DFT results

## CuPt15Se16 (Fmmm)
DFT (r2SCAN) results
formation energy: -0.36 eV/atom